rev-vdW-DF2 gives Co(Me-amd)2 adsorbed on Si-terminated CoSi2(111) precovered with 5.4 CH3 per nm² (1.49 nm² cell, Me-amd: N,N'-dimethylacetamidinate) (remark: the surface itself rearranges; an adsorbed state may be short-lived) a shortest bond from adsorbate Co to surface Si of 2.09 Å, a shortest bond from adsorbate Co to surface Co of 2.58 Å, a shortest bond from adsorbate N to surface Si of 1.84 Å, a longest C-N bond length within the adsorbate of 1.46 Å, a C-C bond length within the adsorbate of 1.51 Å and a longest Co-N bond length within the adsorbate of 1.95 Å.